Simulation summary

| Crystal | Space group | Case | Method | Remark | Result | measured |
|---|---|---|---|---|---|---|
| anatase-type zirconium(IV) oxide(110) slab | - | 4.2 Å thick layer | HSE06@PBE | - | theoretical bandgap energy 4.72 eV | bulk ZrO2 (phase not stated): band gap 5.8 eV |
| MoWO₆ | P4/n | N atom occupying an O lattice site (NO) (next to 1 Mo), substituted fraction x = 1/24 | LAK | - | total magnetic moment per cell 1 μB; max. atomic spin moment ms 0.500 μB | - |
| AuCu3 | R-3m | (11-20) surface, 5.4 Å film | PBEsol | doubtful: the k-mesh, or the interpolation on it, may be too coarse | D(E) averaged from about 0.2 eV below to about 0.2 eV above EF 0.332 states/eV per atom | - |
| MoTaS₂Se₂ | P3m1 | Bi atom occupying a Se lattice site (BiSe) (next to 3 Mo), substituted fraction x = 1/8 | PBE | - | D(E) averaged from about 0.4 eV below to about 0.4 eV above EF 0.491 states/eV per atom | - |
| GaB₂As₃(110) slab | Cmc2₁ | 10.7 Å thick layer | PET-MAD-S 1.6 (machine-learned potential) | - | surface formation energy 0.93 J m-2 | - |
| layered hexagonal AlN | P63/mmc | neutral Al interstitial, 48-atom cell | PBEsol | doubtful: the result may have an error that comes from the set-up or the analysis | maximum host-atom displacement 2.050 angstrom | - |
| WTaN₂ | Pmm2 | neutral vacancy on the W sublattice (VW), vs. pure elements, 32 atoms/cell | PBEsol | - | defect formation energy -1.78 eV | - |
| CaZrS3 | Pnma | (010) surface, 7.4 Å film | r2SCAN+D3(BJ) | - | theoretical bandgap energy 1.65 eV | - |
| L11 CuNi(10-10) slab | - | 3.6 Å thick layer | PBEsol | - | D(E) averaged from about 0.2 eV below to about 0.2 eV above EF 1.468 states/eV per atom | - |
| FeHf₃Sc₃Te₂ | Amm2 | - | PBE | - | formation energy from the elements -0.53 eV/atom | - |
| BiSbSeTe₂ | - | sheet | PBEsol | - | theoretical maximum bandgap in the neighbourhood of the Fermi energy 0.788 eV; theoretical ε(lowest unoccupied) − ε(highest occupied) 0.788 eV | - |
| Pd₃LiPt₆ | Pm | - | PBEsol | - | mean interatomic distance between palladium and its 12 nearest neighbouring atoms 2.738 angstrom; mean interatomic distance between lithium and its 12 nearest neighbouring atoms 2.712 angstrom | - |
| In₄GaYN₆ | P-3m1 | - | PBEsol | - | volume per atom 12.3 Å3/atom | - |
| VNiTe₄ | P2₁/m | - | PBEsol | - | D(E) averaged from about 0.4 eV below to about 0.4 eV above EF 0.602 states/eV per atom | - |
| Pb₃MgI₈ | P2/m | sheet, 1 ML | PBE+D3(BJ) | - | average nearest-neighbor distance ⟨dNN⟩ 3.108 angstrom; vertical distance between the top and bottom atoms 3.917 angstrom; cell length a 4.408 angstrom; b-axis length 15.59 angstrom | - |
| Pt₃TiSi₃Ge | Pm | - | r2SCAN | doubtful: it includes the strain energy of another functional's geometry | formation energy from the elements -0.56 eV/atom | - |
| GaGeTe | R-3m | sheet, 1 layer | PBE+D2 | - | theoretical direct gap Eg,dir 0.996 eV | - |
| Al₃NiCoAg(11-20) slab | P3m1 | 6.3 Å thick layer | PBE | - | average nearest-neighbor distance ⟨dNN⟩ 2.508 angstrom; slab thickness between the outermost nuclei 4.769 angstrom; shortest interatomic distance 2.436 angstrom | - |
| MgIn | P4/mmm | (110) surface, 14.0 Å film | PBE+D3(BJ) | doubtful: it includes the strain energy of another functional's geometry | surface formation energy 0.85 J m-2 | - |
| hafnium(IV) oxide | - | (100) film, around 9 angstroms thick, outermost hafnium swapped out for tin | PBEsol | - | CBM depth below vacuum 4.89 eV | - |
| FeCoB2 | Pmc21 | (010) surface, 7.8 Å film | PBEsol | - | work function φ 4.77 eV | - |
| RbPb2AsBr2 | P-6m2 | (11-20) surface, 8.6 Å film | r2SCAN | - | ionization potential 4.21 eV | - |
| In₃NPAs | Imm2 | - | SevenNet-0 (machine-learned potential) | - | B0 61 GPa | - |
| bismuth antimonide(11-20) slab | R3m | 8.9 Å thick layer | PBE | - | ionization potential 4.22 eV | - |
| Li₆O₂ClBr | P4/mmm | - | HSE06@PBE | - | theoretical maximum bandgap in the neighbourhood of the Fermi energy 6.209 eV; theoretical ε(lowest unoccupied) − ε(highest occupied) 6.209 eV | - |
| PtIrO₄ | P-3m1 | Cl atom occupying an O lattice site (ClO) (next to 3 Pt), 25% Cl doping, -1.6% biaxial strain in the (0001) plane | PBE+D3(BJ) | - | D(E) averaged from about 0.4 eV below to about 0.4 eV above EF 0.931 states/eV per atom | - |
| dicesium oxide(11-20) slab | R-3m | 6.4 Å thick layer | PBE | - | CBM depth below vacuum 1.62 eV | Cs2O (R-3m): electron affinity 0.6 eV |
| GaTe | - | neutral Ga vacancy (site 3 of 3) in a sheet, 36-atom cell | HSE03 | - | theoretical maximum bandgap in the neighbourhood of the Fermi energy 1.025 eV; theoretical ε(lowest unoccupied) − ε(highest occupied) 0.412 eV; total magnetic moment per cell 1 μB; max. atomic spin moment ms 0.254 μB | - |
| LiPF6 | R-3 | Sb substituting for P, 1 in 4 | PBEsol | doubtful: two programs disagree under PBEsol | energy of substitution 2.01 eV | - |
| WSeTe | P-3m1 | sheet, 4 layers | HSE06@PBE | - | theoretical bandgap energy 1.04 eV | - |
| CoCuAl | I4mm | - | WC | doubtful: it includes the strain energy of another functional's geometry | formation energy from the elements -0.19 eV/atom | - |
| MnP-type chromium(III) phosphide(001) slab | - | 8.8 Å thick layer | PBEsol | doubtful | D(E) averaged from about 0.2 eV below to about 0.2 eV above EF 1.108 states/eV per atom | - |